* alpha-Ga2O3 (R-3c), -2.4% uniaxial strain parallel to [11-20]: PBEsol elastic strain energy 5.228 meV per atom, uniaxial tensile stress (negative in compression) -6.372 GPa
* CaNaP (P-62m): PET-OMAD-S+D3(BJ) (machine-learned potential) (remark: without LO-TO splitting) ω_max(Γ) 316 cm^-1
* Sn3Hg3Ni4 (P2/m): PBE lattice parameter along the a axis 5.377 Å, cell parameter along the b axis 4.450 Å, c lattice constant 7.720 Å, ρ 10.72 g/cm^3, mean distance to the closest neighbouring atom 2.659 Å, angle between the a and c axes of the conventional cell 90.37 deg
* GeSi5N8 (I-4): HSE06 computed VBM–CBM gap 5.4 eV
* Ti2N2O (Cmc21): PBE conduction-band effective mass 0.95 m_0
* HfTaC2 (P4/mmm): MACE-MPA-0 (machine-learned potential) (remark: without LO-TO splitting) ω_max(Γ) 638 cm^-1
* 14H-SiC (P3m1): PET-OMAD-S (machine-learned potential) formation energy per atom -0.3 eV atom⁻¹ [experiment: SiC (phase not stated): formation enthalpy -65.3 kJ/mol (298 K, marked uncertain)]
* Mo3TiSe4Te4, free-standing 2D crystal, in the Hf3TiSe4Te4 lattice: PBEsol+SOC (remark: doubtful: the gap is so narrow that the bands may be crossed or inverted) computed minimum direct band gap 0.031 eV
* Cd2SSe (P3m1), under uniaxial strain of +3% in the [0001] direction, other dimensions fixed: revTPSS elastic strain energy 5.407 meV per atom, uniaxial tensile stress (negative in compression) 2.302 GPa
* B3 HfN: PBE (remark: doubtful) energy relative to the rock-salt phase 277.4 meV per atom
* FeCo2CSn (P4/mmm), +0.75% biaxial strain in the (001) plane: WC net spin moment 0.4 Bohr magnetons per atom
* InAl3N4 (P3m1), -1.5% biaxial strain in the (0001) plane: PBEsol elastic strain energy 6.439 meV per atom, average in-plane stress (tensile positive) -5.897 GPa
* WTa2Hf3N6 (P-6), under uniaxial strain of +3.6% in the [1-100] direction, other dimensions fixed: MACE-MPA-0 (machine-learned potential) elastic strain energy 14.64 meV per atom, uniaxial tensile stress (negative in compression) 10.67 GPa
* VCd2PO7 (P21): PBE+U computed gap between occupied and unoccupied bands at the sampled k-points (may overestimate the band gap, reported as 0 below 0.1 eV) 2.92 eV
* PtRuMn6O2 (P4/mmm): WC net spin moment 1.9 Bohr magnetons per atom
* ZnMn2Te3 (P-3m1), under uniaxial strain of -1.5% in the [0001] direction, other dimensions fixed: LDA density of states within about 0.2 eV of the Fermi energy 0.712 states/eV per atom, spin polarization near the Fermi level -35.65 %, maximum local spin moment 3.367 μ_B, elastic strain energy 1.334 meV per atom, uniaxial tensile stress (negative in compression) -1.379 GPa
* Mn2SrAs2 (P-3m1), (0001) in-plane biaxial strain of +1.6%, no out-of-plane cell relaxation: PBE mean distance to the closest neighbouring atom 2.597 Å, d_min(Sr–first shell) 3.190 Å, d_max from Sr to its first coordination shell 3.190 Å
* Sc2O2Se (I-4m2): SevenNet-0 (machine-learned potential) (remark: without LO-TO splitting) ω_max(Γ) 545 cm^-1
* NiPtFe2 (I4/mmm): LDA (remark: doubtful: it includes the strain energy of another functional's geometry) formation energy per atom -0.1 eV atom⁻¹
* W3NbTe8 (Pmm2): r2SCAN+rVV10 cell volume per atom 26 Å3/atom
* NiMo6S8 (R-3), pressure: 12 GPa: PBEsol net spin moment 0.0 Bohr magnetons per atom
* C16 NiZr2, (001)-plane biaxial strain: +1.6%: WC+SOC density of states within about 0.2 eV of the Fermi energy 1.163 states/eV per atom
* Ni3CdRb4F12 (R-3m): PBE+U cell volume per atom 16 Å3/atom
* As2OSe2 (P4/nmm): LDA cell volume per atom 18 Å3/atom